DFT results

At the r2SCAN+rVV10 level, YTe5 [Cmcm] shows a net spin moment of 0.00 μB/atom. According to r2SCAN, YBi3(AsO4)4 [P-4] has a mass density of 7.09 g/cc, a signed distance to the hull of all other phases (positive above) of 4 meV/atom and an atomisation energy per atom of 4.55 eV per atom. At the B3LYP-D3(BJ) level, the (Me2N)2GeMe2 precursor at a temperature of 150 °C shows an energy at the saddle point on the oxide surface of -0.19 eV and a surface reaction energy on oxide of -0.64 eV. At the r2SCAN+D4 level, the YOI(001) surface [P4/nmm] shows an E_surf of 0.10 J/m². At the B3LYP-D3(BJ) saddle energies with OrbMol vibrations in transition-state theory and a hole-coating simulation level, N,N-dimethylgermanamine (100 °C) shows a common logarithm of the pressure–time product needed to coat the hole, in Pa·s of 3.09 and a log₁₀(fraction of the slower surface coated) of -9.18. At the r2SCAN+D4 level, CuSbI [P-3m1] shows a ΔHf of -0.09 eV per atom. At the VASP (PBEsol with hybrid band edges) level, ZnTe with a CdTe content of 10% and arsenic doping of 10^19.29 cm⁻³, for a growth temperature of 1000 °C and an anion share of 0.5 shows a log10 hole carrier concentration (cm-3) of 19.27, an acceptor ionisation energy of 0.0519 eV, a log10 of the compensating charge density in cm⁻³ of 17.67 and a thermodynamic supersaturation of 0.0583 eV. According to r2SCAN, α-Cs2MoO4 [Pnma] has a self-trapping energy of the electron polaron of 1.01 eV, a depth of the electron polaron state below the conduction band minimum of 2.23 eV and an energy level below the CBM of an electron self-trapped on Mo of 2.23 eV. According to r2SCAN, Ti4NbGe3 [P-31m] has an atomic volume of 16.4 Å³/atom. According to PBE, the Rb4LiSiO4(310) surface [I-4] has an E_surf of 0.05 J/m². According to r2SCAN, CsYZnSe3 [Cmcm] has a mass density of 4.75 g/cc, a signed distance to the hull of all other phases (positive above) of -32 meV/atom and an atomisation energy per atom of 3.98 eV per atom. Experimentally, CsYZnSe3 (Cmcm) has a density of 4.864 g/cm³ (orthorhombic, 153 K, calculated from lattice parameters, X-ray). At the r2SCAN level, K2Ca2Si2O7 [P-31m] shows a net spin moment of 0.00 μB/atom. According to PBE, HfRe [Pm-3m] has a ΔHf of -0.28 eV per atom. According to VASP (PBEsol with hybrid band edges), SiC (polytype 4H, dopant Al, dopant concentration 10^18.8/cm³, growth temp. 1800 °C, anion share 1) has a log10 hole carrier concentration (cm-3) of 16.47, an acceptor ionisation energy of 0.354 eV, a log10 of the compensating charge density in cm⁻³ of 14.86 and a thermodynamic supersaturation of -0.727 eV. According to VASP (PBEsol with hybrid band edges), tantalum-doped WSe2 with a dopant concentration of 10^19.9 cm⁻³, grown at 900 °C and anion share 0.6 has a log10 hole carrier concentration (cm-3) of 18.96, a log10 of the solubility limit in cm⁻³ of 20.66 and a thermodynamic supersaturation of -0.498 eV. At the DFT code (r2SCAN) level, lithium-doped ZnO with a dopant concentration of 10^15 cm⁻³, annealed at 950 °C after growth at 950 °C, an anion share of 0.85 and a hydrogen partial pressure of 10^0 bar (remark: hydrogen from H2 or its compound with the anion, whichever gives it the lower chemical potential) shows a 300 K Fermi level of 0.293 eV, a log10 of the solubility limit in cm⁻³ of 20.65 and a thermodynamic supersaturation of -1.81 eV. According to optB86b-vdW, Ac2BiI2 [R3m] has a mass density of 7.01 g/cc and a total density of states (TDOS) at EF of 0.82 per eV per atom. According to r2SCAN+rVV10, Hg2CdZnS4 [Pmm2] has a net spin moment of 0.00 μB/atom. According to r2SCAN+rVV10, Ca2HfZrSb2 [P-4m2] has an atomic volume of 26.1 Å³/atom. At the NEVPT2 level, ScVO4 [Cmcm] shows an energy of the ⁴T2 crystal-field band of trivalent chromium of 1.83 eV and a Cr³⁺ ⁴T1(F) band energy of 2.88 eV. According to PBEsol, a 10-µm-thick 3C-C drift layer doped to 1 × 10¹⁶ cm⁻³ has a formation energy with respect to the binary compounds of 0.0 meV/atom. According to r2SCAN, the (100) surface of C15 HfW2 [Fd-3m] has an E_surf of 3.40 J/m². According to r2SCAN, NiGa2 [Fm-3m] has a mass density of 7.39 g/cc, an atomisation energy per atom of 3.76 eV per atom and a total density of states (TDOS) at EF of 0.39 per eV per atom. At the r2SCAN+rVV10 level, Li2Ce4N4Se3 [R-3m] shows a ΔHf of -1.80 eV per atom. According to r2SCAN, PdCuZn2 [P4/mmm] has a mass density of 9.44 g/cc, a signed distance to the hull of all other phases (positive above) of 22 meV/atom, an atomisation energy per atom of 3.07 eV per atom and a total density of states (TDOS) at EF of 0.31 per eV per atom. At the r2SCAN level, LiScC [P4/nmm] shows a net spin moment of 0.00 μB/atom. According to r2SCAN+rVV10, TlPd2Se3 [R-3m] has a net spin moment of 0.00 μB/atom. At the DFT code (PBEsol) level, GaN: GaN with 1 C, 1 O and 1 H added, and 2 Ga and 1 N removed, structure 46d2ba shows an energy referenced to the starting point of -0.49 eV. According to PBE, CsLiIr4Ge4 [P4/mmm] has a net spin moment of 0.00 μB/atom. According to VASP (PBEsol with hybrid band edges), CuI with dopant densities of 10^15.1 cm⁻³ for Zn and 10^15 cm⁻³ for Cd after growth at 350 °C with anion share 1 has a log10 hole carrier concentration (cm-3) of 19.48, an acceptor ionisation energy of 0.150 eV and a thermodynamic supersaturation of -0.631 eV. At the HSE06 level, rocksalt SrSe [Fm-3m] shows a theoretical Eg of 3.10 eV. Measurements on it find an optical gap of 3.73 eV (NaCl type, 300 K, absorption edge). According to r2SCANh, Ac2ZnTiO6 [Fm-3m] has a theoretical Eg^dir of 4.55 eV and a mass density of 8.72 g/cc.